Task: estimate the PBEsol on HSE06 geometries result for a vacancy of O in alpha-quartz SiO2 [P3221] (charge -1, spin 1/2, about C1 symmetry, nucleus: Si with 3 O at 1.67 to 1.70 Å and 1 Si at 2.43 Å, with the most spin) (remark: a lower, rearranged state exists).
Answer: net spin on the atom (in its Voronoi cell) 0.359 electrons

Task: estimate the optB88-vdW//rev-vdW-DF2 result for AlH(CH3)2* + TaF5* -> AlH(CH3)2F* + TaF4* on Al-terminated Al3Ta (110) (remark: the same calculation in rev-vdW-DF2 missed its lab check).
Answer: activation barrier from the separately adsorbed reactants 0.56 eV

Q: What does transition-state theory on optB88-vdW//r2SCAN+rVV10 give for the reaction [C5H7O2]* + Mo(NMe2)4 → NMe2* + [C5H7O2]Mo(NMe2)3* (Mo(NMe2)4 = tetrakis(dimethylamido)molybdenum) at a full inhibitor layer of acetylacetone (enol) (bound by Hacac → C5H7O2* + ½ H2; 3.3 per nm²), less one molecule per cell, on bare Mo(110) surface (1.54 nm² supercell, gas pressure 10 Pa) (remark: not checked against measurements; an unconfirmed saddle; the product can fall back, so it assumes a further step that takes 1 s; the reference layer relaxed to a lower form; with estimated vibrations)?
A: The log10 of the net rate per site in s⁻¹, ignoring competing reactions (150 °C) is -38.8, the log10 of the net rate per site in s⁻¹, ignoring competing reactions (250 °C) is -34.7 and the log10 of the net rate per site in s⁻¹, ignoring competing reactions (350 °C) is -31.9.

Task: estimate the r2SCAN + T-matrix and Boltzmann transport result for a H_{C} center in β-SiC (neutral, off-center H, 1 unpaired electron, defect concentration 1×10²⁰ cm⁻³) (remark: this method missed its lab check; leaves out scattering by the defect's spin or reorientation).
Answer: mean phonon-defect scattering rate from the force-constant change alone (2 THz) 0.95 ns⁻¹, mean phonon-defect scattering rate from the force-constant change alone (3 THz) 9.0 ns⁻¹, mean phonon-defect scattering rate from the force-constant change alone (4 THz) 190 ns⁻¹, mean phonon-defect scattering rate from the force-constant change alone (6 THz) 270 ns⁻¹, mean phonon-defect scattering rate from the force-constant change alone (8 THz) 190 ns⁻¹ and mean phonon-defect scattering rate from the force-constant change alone (12 THz) 130 ns⁻¹

Q: What does r²SCAN give for a Hf_{In}-O_{i} pair in InGaZnO4 [P2/m] (Ga and Zn in ordered rows, defect charge +1, In site: In–O 2.17–2.23 Å (×6), and O site: O–Ga 1.94 Å (×1), O–In 2.21–2.23 Å (×3)) (remark: such values missed their lab check)?
A: The initial-state O 1s binding-energy shift from the perfect crystal (one atom 1.1 Å from the defect's centre) is 1.69 eV, the initial-state O 1s binding-energy shift from the perfect crystal (one atom 2.1 Å from the defect's centre) is 1.62 eV, the initial-state O 1s binding-energy shift from the perfect crystal (mean over 2 atoms 2.2 Å from the defect's centre) is 0.22 eV, the initial-state O 1s binding-energy shift from the perfect crystal (mean over 2 atoms 2.3 Å from the defect's centre) is 0.38 eV, the initial-state O 1s binding-energy shift from the perfect crystal (one atom 3.1 Å from the defect's centre, the lower in value of 2 sorts there) is 0.17 eV and the initial-state O 1s binding-energy shift from the perfect crystal (one atom 3.1 Å from the defect's centre, the higher in value of 2 sorts there) is 0.28 eV.

Q: What does ωB97M-V/C-PCM//B3LYP-D4 give for the splitting of the silicon model compound Si(OH)3-SiH3 at the Si-Si bond by HF in water (4 added explicit waters, c(etchant) = 1 mol/L, along the associative path) (remark: this method missed its lab check)?
A: The Gibbs energy of the reactant complex relative to the separated reactants (25 °C) is 19.0 kJ/mol, the Gibbs energy of the first transition state relative to the separated reactants (Si-F forms, 25 °C) is 65.3 kJ/mol, the Gibbs energy of the first intermediate relative to the separated reactants (adduct, 25 °C) is 40.0 kJ/mol, the Gibbs energy of the second transition state relative to the separated reactants (Si-Si breaks, 25 °C) is 73.4 kJ/mol, the Gibbs energy of the second intermediate relative to the separated reactants (with the bond broken and a new group on the center, 25 °C) is 66.1 kJ/mol and the Gibbs energy of the third transition state relative to the separated reactants (H transfer, 25 °C) is 70.2 kJ/mol.

Task: estimate the PW6B95-D3(BJ)//ωB97X-D3(BJ) result for the gas-phase reaction HfI4 + SiH(OSiH3)3 → Hf(Si(OSiH3)3)I3 + HI (second reactant: a molecular model of a hydride; surface modeled: silica) (remark: not checked against measurements; the new group bends back onto the metal, which a surface may not allow).
Answer: reaction enthalpy at 298 K 177.6 kJ/mol

Q: What does LAK on r2SCAN geometries give for an In atom (neighbours O at 2.06, 2.16 and 2.20 Å; H at 1.70 Å; nearest metal Zn at 3.02 Å; 1.7 Å from the defect) at an O vacancy holding two H (charge 0; as two H on metals; the missing O was bonded to 3 In and 1 Ga; nearest metals Ga at 1.8 Å, In at 2.3 Å, In at 2.7 Å, In at 2.7 Å and In at 3.4 Å) in amorphous phase of In-Ga-Zn-O with 3:1:1 cation stoichiometry (remark: such values missed their lab check, which had only other elements; a learned potential made the glass)?
A: The quadrupole coupling C_Q of ¹¹⁵In is -363 MHz and the field-gradient asymmetry η is 0.28.

Task: estimate the RPBE//rev-vdW-DF2 result for the reaction Rh(cod)(Cp)* → Rh(cyclo[CH2CH2CHCHCH2CHCHCH])(Cp)* + H* on Rh(111) precovered with 3.8 NH per nm² (1.57 nm² cell, cod: 1,5-cyclooctadiene) (remark: it binds differently on the clean surface).
Answer: energy of the transition state less that on the clean surface, both relative to the gas 0.34 eV

Q: What does ωB97X-D3(BJ) give for the gas-phase reaction MoO2Br2 + cyclo[NHSiH2NHSiH2] → MoO2(cyclo[NSiH2NHSiH2])Br + HBr (second reactant: a molecular model of a silazane ring of two Si; surface modeled: silicon nitride)?
A: The Mo-N distance (new bond in the first product) is 1.89 Å, the Mo-N Mayer bond order (new bond in the first product) is 1.00, the Hirshfeld charge on the Mo in the first product is 0.89 e, the H-Br distance (new bond in the second product) is 1.42 Å and the H-Br Mayer bond order (new bond in the second product) is 0.99.

Q: What does r2SCAN+rVV10 give for Cr(CO)6 adsorbed on bare Si(100), with buckled dimers (p(2×2)) (coverage 0.85 per nm², intact) (remark: this method missed its lab check)?
A: The adsorption energy (negative if bound) is -0.71 eV.

Task: estimate the r²SCAN result for an added Cu atom in a-Si3N4 (charge state +2, EF at midgap, averaged over the lowest-energy site of each cell) (remark: not checked against measurements; a learned potential made the glass; the guest binds to a flaw of the glass in some cells).
Answer: solution energy (against bulk Cu) 2.98 eV and solution energy (against a free Cu atom) -0.91 eV